When S₈W₂Zr [P3̄m1] is calculated with MS1 (remark: doubtful), the electron band mass is 0.81 m_0.
When C₇H₉NO₂S [P1] (under 2 GPa) is calculated with DFT (LDA) (remark: doubtful), the electron band mass is 1.86 m_0.
When AlAs₂In [P3m1] is calculated with SCAN, the electron band mass is 0.07 m_0.
When CoSiTa [R3̄m] is calculated with r2SCAN-L (remark: doubtful: the gap is so narrow that the bands may be inverted), the electron band mass is 2.19 m_0.
We ran DFT (r2SCAN) on AlGa₇Se₅Te₃ [P3m1] and found that its electron band mass is 0.53 m_0.
When MoSe₄Sr [I4₁/amd] is calculated with DFT (r2SCAN), the electron band mass is 0.50 m_0.
We ran DFT-PBEsol on brookite O₂Ti [Pbca] (under biaxial strain of -1.5% in the (001) plane) and found that its electron band mass is 1.22 m_0. Experiment gives unstrained O2Ti (anatase, I41/amd) an electron mass of 1 m_e (smallest effective mass, slightly oxygen-deficient).
When OSn [I4/m] (under biaxial strain of -2.4% in the (100) plane) is calculated with rev-vdW-DF2, the electron band mass is 0.53 m_0.
When Al₂In₂STe₃ [P3m1] (under biaxial strain of +2% in the (0001) plane) is calculated with HSE06+D3, the electron band mass is 0.20 m_0.
When AgBC4N4 [P-43m] is calculated with DFT-PBEsol, the electron band mass is 2.76 m_0.
We ran r2SCAN+rVV10 on H₈N₂S₂Si₄ [C2/c] and found that its electron band mass is 1.19 m_0.
When Bi₂O₄Sr [C2/m] (under 2 GPa) is calculated with rev-vdW-DF2, the electron band mass is 0.45 m_0.
We ran TASK on Ba₃SSe₂ [Immm] (applied [001]–[100] shear of +4.5%) (remark: doubtful) and found that its electron band mass is 0.43 m_0.
When KSbSn [P6₃mc] is calculated with DFT (r2SCAN), the electron band mass is 0.10 m_0.
We ran hybrid DFT (HSE06) on Ge₂Na₂Se₅ [P2₁/c] and found that its electron band mass is 0.32 m_0.
We ran DFT (LDA) on C₆H₈I₄Hg₂N₂ [P1̄] and found that its electron band mass is 1.03 m_0.
When O₆ScSn₂Ta [P4/mmm] is calculated with DFT (LDA), the electron band mass is 0.24 m_0.
We ran DFT (LDA) on CClN [Pmmn] and found that its electron band mass is 1.02 m_0.
We ran WC on SrNiO3 [P63mc] (-2.25% biaxial strain in the (11-20) plane, other dimensions held) (remark: doubtful) and found that its electron band mass is 1.25 m_0.
When SSr [Pm3̄m] (under 3 GPa) is calculated with AM05, the electron band mass is 0.32 m_0.
When Br₉C₇N [Fdd2] is calculated with vdW-DF-cx (remark: doubtful), the electron band mass is 3.65 m_0.
When Se [R-3] (at 1.5 GPa) is calculated with EV93, the electron band mass is 0.44 m_0.
When alpha-nitrogen (N) is calculated with r2SCAN+D3(BJ), the electron band mass is 1.75 m_0.
When GdGeLaN₂O₂ [P3m1] is calculated with DFT-PBEsol, the electron band mass is 0.57 m_0.
We ran DFT-PBEsol on Cs₂I₅Sc [P4/mmm] (+1.5% [001] uniaxial strain, lateral dimensions fixed) (remark: doubtful) and found that its electron band mass is 2.37 m_0.
When AlBN₄Sc₂ [Pm] is calculated with DFT-PBEsol, the electron band mass is 1.18 m_0.
When Cd₂MgS₂Se [Imm2] is calculated with DFT (LDA), the electron band mass is 0.14 m_0.
We ran HSE06+D3 on C₇H₆ClNO₂ [P1̄] (under 4.5 GPa) and found that its electron band mass is 3.75 m_0.
We ran EV93 on CaGa₄O₇ [C2/c] (uniaxially strained by +1% along [010]) and found that its electron band mass is 0.39 m_0.
When C₁₂H₁₄N₄O₂ [P2₁/c] (under 4.5 GPa) is calculated with rVV10, the electron band mass is 1.90 m_0.
We ran HLE17 on C₁₀H₂₀MgO₁₂ [P1̄] and found that its electron band mass is 2.66 m_0.
We ran vdW-DF-C09 on Ba₄O₈SbY [Cmmm] and found that its electron band mass is 0.40 m_0.